thermal ALD of RuAl on Al/Ru-terminated RuAl(110) from Ru(dmbd)(CO)3, then AlH3(N(CH3)3), doses: 10 Pa for 2 s then 100 Pa for 10 s, with 5 s purges, dmbd: 2,3-dimethylbutadiene
functional: a mean-field microkinetic model on rev-vdW-DF2 (worse than guessing on published processes)
remark: this model missed its lab check; the model has no sink for the precursor's carbon, so any that stays limits growth; the cycles deposit an excess of the co-reactant's metal, with solid Al4C3 favoured; the co-reactant alone keeps depositing its own metal; not yet steady
net Al growth per cycle (200 °C): 1.1e+07 atoms/nm²
net Ru growth per cycle (200 °C): 0.024 atoms/nm²

thermal ALD of CuAl2 on Al/Cu-terminated θ-CuAl2(101) from Cu(acac)2, then AlH(CH3)2, doses: 10 Pa for 2 s then 100 Pa for 10 s, with 5 s purges, acac: acetylacetonate
functional: a mean-field microkinetic model on optB88-vdW//rev-vdW-DF2 (worse than guessing on published processes)
remark: this model missed its lab check; growth from the precursor alone may be false; the precursor already loosens a ligand as it lands; the model has no sink for the precursor's carbon, so any that stays limits growth; saturation is unsure, as dense layers rebuild the surface; no growth of CuAl2, with solid Al2O3 favoured; that may be false, as this functional puts deposition too far uphill; the co-reactant alone keeps depositing its own metal; not yet steady
net Al growth per cycle (100 °C): 0.070 atoms/nm²
net Cu growth per cycle (100 °C): 0.00 atoms/nm²